Computed values

1. WOs3 in #194: PBEsol, at 300 K with vibrations PBEsol volume at 300 K including vibrational effects 14.38 A^3/atom